Formula  Symmetry  Functional  Result
La-Au-Ga compound LaAuGa  Imm2, No. 44  DFT (r2SCAN)  E_form -0.91 eV per atom
Lu₃O₄F  Cc, No. 9  DFT (r2SCAN)  theoretical bandgap energy 3.57 eV
sodium palladium fluoride (NaPdF₄)  P2₁/c, No. 14  DFT-PBE  largest atomic magnetic moment 0.13 Bohr magnetons; volume magnetization μ0M 0.00 T; magnitude of the spin polarization at the Fermi level 0.0 %
LiAl(SO₄)₂  Cm, No. 8  PBE0  V/N 12.4 Å^3/atom